Simulation summary

hexagonal LaBr3 by DFT-HSE06 -> calculated least direct gap 4.63 eV [measured: band gap = 5.3 eV]
Mn2TaAl [Fm-3m] by DFT-r2SCAN -> formation energy -0.22 eV per atom